Simulation summary

r2SCAN meta-GGA predicts that GaTbLi2 (space group Fm-3m) (temperature: 300, doping: 20) (remark: 4f levels left out) has an electron m*_cond at n = 10²⁰ cm⁻³ and 300 K of 0.28 m0, a Nv*K* for electrons (n = 10²⁰ cm⁻³, T = 300 K) of 10.4, a conductivity effective mass at a hole concentration of 10²⁰ cm⁻³ and 300 K of 0.37 m0 and a Fermi surface complexity factor at 300 K for a hole concentration of 10²⁰ cm⁻³ of 3.3.
r2SCAN meta-GGA predicts that ordered HgTe0.75Se0.25 (space group P-43m) (temperature: 300, doping: 20) has an electron m*_cond at n = 10²⁰ cm⁻³ and 300 K of 0.24 m0, a Nv*K* for electrons (n = 10²⁰ cm⁻³, T = 300 K) of 1.2, a conductivity effective mass at a hole concentration of 10²⁰ cm⁻³ and 300 K of 0.55 m0, a Fermi surface complexity factor at 300 K for a hole concentration of 10²⁰ cm⁻³ of 1.4 and a peak thermoelectric power factor (PF) for holes along the most favourable axis at 300 K with a constant relaxation time of 10 fs of 4.1 μW/(cm K²).
r2SCAN meta-GGA predicts that HoZnBiO (space group P4/nmm) (temperature: 300, doping: 20) (remark: 4f levels left out) has an electron m*_cond at n = 10²⁰ cm⁻³ and 300 K of 0.88 m0, a Nv*K* for electrons (n = 10²⁰ cm⁻³, T = 300 K) of 1.9, a conductivity effective mass at a hole concentration of 10²⁰ cm⁻³ and 300 K of 0.37 m0, a Fermi surface complexity factor at 300 K for a hole concentration of 10²⁰ cm⁻³ of 1.2 and a two-signed Seebeck coefficient at 300 K of 0 uV/K.
r2SCAN meta-GGA predicts that SrH2 (strontium dihydride) (space group I4/mmm) (temperature: 300, doping: 20) has an electron m*_cond at n = 10²⁰ cm⁻³ and 300 K of 0.43 m0, a Nv*K* for electrons (n = 10²⁰ cm⁻³, T = 300 K) of 7.5, a maximum n-type power factor along the best axis at 300 K (τ = 10 fs) of 26.7 μW/(cm K²), a conductivity effective mass at a hole concentration of 10²⁰ cm⁻³ and 300 K of 0.33 m0, a Fermi surface complexity factor at 300 K for a hole concentration of 10²⁰ cm⁻³ of 1.2 and a peak thermoelectric power factor (PF) for holes along the most favourable axis at 300 K with a constant relaxation time of 10 fs of 6.6 μW/(cm K²).
r2SCAN with spin-orbit coupling predicts that Tb3PbLiTe3 (space group Pm-3m) (temperature: 300, doping: 20) has an electron m*_cond at n = 10²⁰ cm⁻³ and 300 K of 0.29 m0 and a conductivity effective mass at a hole concentration of 10²⁰ cm⁻³ and 300 K of 0.36 m0.
r2SCAN meta-GGA predicts that Ru2TaTb (space group Fm-3m) (temperature: 300, doping: 20) (remark: 4f levels left out) has an electron m*_cond at n = 10²⁰ cm⁻³ and 300 K of 0.13 m0, a Nv*K* for electrons (n = 10²⁰ cm⁻³, T = 300 K) of 24.6, a conductivity effective mass at a hole concentration of 10²⁰ cm⁻³ and 300 K of 0.18 m0 and a Fermi surface complexity factor at 300 K for a hole concentration of 10²⁰ cm⁻³ of 21.4.
r2SCAN meta-GGA gives NaGeAs (space group R3m) (temperature: 300, doping: 20) an electron m*_cond at n = 10²⁰ cm⁻³ and 300 K of 0.28 m0, a Nv*K* for electrons (n = 10²⁰ cm⁻³, T = 300 K) of 6.7, a maximum n-type power factor along the best axis at 300 K (τ = 10 fs) of 18.6 μW/(cm K²), a conductivity effective mass at a hole concentration of 10²⁰ cm⁻³ and 300 K of 0.40 m0, a Fermi surface complexity factor at 300 K for a hole concentration of 10²⁰ cm⁻³ of 5.5 and a peak thermoelectric power factor (PF) for holes along the most favourable axis at 300 K with a constant relaxation time of 10 fs of 39.2 μW/(cm K²).
r2SCAN meta-GGA gives ZnTbSbTe (space group P3m1) (temperature: 300, doping: 20) an electron m*_cond at n = 10²⁰ cm⁻³ and 300 K of 0.48 m0, a Nv*K* for electrons (n = 10²⁰ cm⁻³, T = 300 K) of 4.7, a maximum n-type power factor along the best axis at 300 K (τ = 10 fs) of 20.5 μW/(cm K²), a conductivity effective mass at a hole concentration of 10²⁰ cm⁻³ and 300 K of 0.31 m0, a Fermi surface complexity factor at 300 K for a hole concentration of 10²⁰ cm⁻³ of 1.7 and a peak thermoelectric power factor (PF) for holes along the most favourable axis at 300 K with a constant relaxation time of 10 fs of 4.5 μW/(cm K²).
r2SCAN with spin-orbit coupling predicts that HgTiO3 (mercury titanate) (space group C2/m) (temperature: 300, doping: 20) has an electron m*_cond at n = 10²⁰ cm⁻³ and 300 K of 0.60 m0, a power factor S²σ at optimal electron doping at 300 K for a relaxation time of 10 fs of 10.5 μW/(cm K²), a maximum n-type power factor along the best axis at 300 K (τ = 10 fs) of 27.5 μW/(cm K²), a conductivity effective mass at a hole concentration of 10²⁰ cm⁻³ and 300 K of 3.09 m0, a p-type power factor maximised over carrier concentration at 300 K for a 10 fs scattering time of 23.9 μW/(cm K²) and a peak thermoelectric power factor (PF) for holes along the most favourable axis at 300 K with a constant relaxation time of 10 fs of 35.8 μW/(cm K²).